DFT results

We ran HSE06 on K2HgSe (potassium mercury selenide) (Fm-3m, #225) and found that its formation energy is -0.83 eV per atom.